Within r2SCAN, MoCrF₆ [No. 148] is found to have a density of 4.24 g/cm³ and a cohesive energy of 4.66 eV/atom.

Within r2SCAN+rVV10, MnCoTe₂ [No. 49] is found to have a density of 5.77 g/cm³, an energy above competing phases of 113 meV/atom and a cohesive energy of 3.60 eV/atom.

Within r2SCAN, AgCsF₃ [No. 140] is found to have a density of 5.53 g/cm³, an energy above competing phases of -40 meV/atom and a cohesive energy of 3.32 eV/atom.

Within r2SCAN, Ta₃La₂Rb₃O₁₂ [No. 1] is found to have a density of 7.00 g/cm³ and a cohesive energy of 6.45 eV/atom.

Within r2SCAN, Cs₂UO₄ (cesium monouranate) [No. 139] is found to have a density of 6.49 g/cm³, an energy above competing phases of -111 meV/atom and a cohesive energy of 5.44 eV/atom. Measurements on it find a density of 6.59 g/cm³ (ceramic, 298 K, theoretical density from X-ray lattice parameters, spark plasma sintered sample, powder XRD).

Within r2SCAN, LiIn2AlF6 [Fm-3m] is found to have a density of 4.69 g/cm³, an energy above competing phases of 90 meV/atom and a cohesive energy of 4.38 eV/atom.

Within PBE, RuTbGe [No. 62] is found to have a density of 9.69 g/cm³, an energy above competing phases of -20 meV/atom and a states at Fermi level of 0.80 per eV per atom.

CoO2 [I4/m] (no spin) was studied in r2SCAN, where its density equals 4.85 g/cm³, its cohesive energy equals 4.50 eV/atom and its states at Fermi level equals 1.328 per eV per atom.

Within r2SCAN, Na2RaSiO4 [I-42m] is found to have a density of 5.16 g/cm³, an energy above competing phases of 31 meV/atom and a cohesive energy of 5.09 eV/atom.

Within r2SCAN+rVV10, ZrU₃Sb₅ [No. 193] is found to have a density of 10.03 g/cm³, an energy above competing phases of -55 meV/atom, a cohesive energy of 4.95 eV/atom and a states at Fermi level of 0.57 per eV per atom.

AlNi₂ [No. 10] was studied in r2SCAN, where its density equals 7.14 g/cm³, its energy above competing phases equals 1 meV/atom, its cohesive energy equals 4.81 eV/atom and its states at Fermi level equals 0.27 per eV per atom.

MnNaP [No. 62] was studied in r2SCAN+rVV10, where its density equals 3.42 g/cm³, its energy above competing phases equals 77 meV/atom and its cohesive energy equals 3.34 eV/atom. In experiments on MnNaP (Cu2Sb type, P4/nmm), the density is 3.13 g/cm³ (measured density).

Al₁₁Y₃ [No. 71] was studied in PBE, where its density equals 3.42 g/cm³, its energy above competing phases equals 37 meV/atom, its cohesive energy equals 3.93 eV/atom and its states at Fermi level equals 0.34 per eV per atom.

Within r2SCAN, TlAuGd [No. 216] is found to have a density of 11.61 g/cm³, an energy above competing phases of 48 meV/atom, a cohesive energy of 3.76 eV/atom and a states at Fermi level of 0.94 per eV per atom.

Within r2SCAN, Ni₄Rb₅O₉ [No. 44] is found to have a density of 3.65 g/cm³, an energy above competing phases of 66 meV/atom and a cohesive energy of 3.90 eV/atom.

Li₄SiO₄ (tetralithium orthosilicate) [No. 215] was studied in r2SCAN, where its density equals 2.61 g/cm³, its energy above competing phases equals 184 meV/atom and its cohesive energy equals 4.85 eV/atom. Experiment gives Li4SiO4 (P21/m) a density of 2.39 g/cm³ (298 K).

Within r2SCAN, IrFe₃Sc₂ [No. 166] is found to have a density of 8.15 g/cm³, an energy above competing phases of -20 meV/atom, a cohesive energy of 5.34 eV/atom and a states at Fermi level of 0.38 per eV per atom.

Ga₂S₃ (gallium sesquisulfide) [No. 14] was studied in r2SCAN+D4, where its density equals 3.44 g/cm³ and its energy above competing phases equals 51 meV/atom. When Ga2S3 (α) is measured, the density is 3.65 g/cm³.

Within r2SCAN+rVV10, Pb₄GeTe₅ [No. 166] is found to have a density of 7.86 g/cm³, an energy above competing phases of 26 meV/atom and a cohesive energy of 3.28 eV/atom.

Within r2SCAN+U, TcFeF₇ [No. 8] is found to have a density of 3.73 g/cm³ and an energy above competing phases of 63 meV/atom.

KTiS₂O₈ [No. 12] was studied in r2SCAN+U, where its density equals 2.72 g/cm³ and its energy above competing phases equals -14 meV/atom.

Li3Al2 [R-3m] was studied in r2SCAN, where its density equals 1.53 g/cm³, its energy above competing phases equals -8 meV/atom, its cohesive energy equals 2.58 eV/atom and its states at Fermi level equals 0.19 per eV per atom.

Within PBE, Sc₂AuGdO₄ [No. 123] is found to have a density of 6.80 g/cm³, an energy above competing phases of 264 meV/atom, a cohesive energy of 6.22 eV/atom and a states at Fermi level of 0.06 per eV per atom.

ReRuO₄ [No. 13] was studied in r2SCAN, where its density equals 9.39 g/cm³, its energy above competing phases equals 63 meV/atom, its cohesive energy equals 5.61 eV/atom and its states at Fermi level equals 0.22 per eV per atom.

Pt₃Ce₂Ge₅ [No. 72] was studied in r2SCAN, where its density equals 10.57 g/cm³, its energy above competing phases equals 1 meV/atom, its cohesive energy equals 5.33 eV/atom and its states at Fermi level equals 0.36 per eV per atom.

Within r2SCAN+rVV10, Ti4Ta5C8O2 [P-3m1] is found to have a density of 9.67 g/cm³, a cohesive energy of 7.99 eV/atom and a states at Fermi level of 0.259 per eV per atom.

Within r2SCAN+U, Co₃O₅B [No. 10] is found to have a density of 5.37 g/cm³ and an energy above competing phases of 27 meV/atom.

ilmenite-type calcium tin oxide was studied in PBE, where its density equals 4.97 g/cm³, its energy above competing phases equals -8 meV/atom and its cohesive energy equals 5.13 eV/atom. As measured, CaSnO3 (perovskite type, Pnma) has a density of 5.572 g/cm³ (X-ray cell volume).

Within PBE, Sn₂Pd₄HfTm [No. 166] is found to have a density of 11.23 g/cm³, an energy above competing phases of 9 meV/atom and a states at Fermi level of 0.43 per eV per atom.

Within r2SCAN, Ca₂CuO₂Cl₂ (CCOC) [No. 139] is found to have a density of 3.63 g/cm³, an energy above competing phases of -2 meV/atom and a cohesive energy of 4.67 eV/atom.

U2Co3Al [P63/mmc] was studied in PBE, where its density equals 12.89 g/cm³, its energy above competing phases equals 45 meV/atom, its cohesive energy equals 5.50 eV/atom and its states at Fermi level equals 1.60 per eV per atom. In the lab, it shows a density of 12.97 g/cm³ (MgZn2 type, X-ray density).

Zr₂CeSi₂H [No. 123] was studied in PBE, where its density equals 5.81 g/cm³, its energy above competing phases equals 72 meV/atom, its cohesive energy equals 5.39 eV/atom and its states at Fermi level equals 1.49 per eV per atom.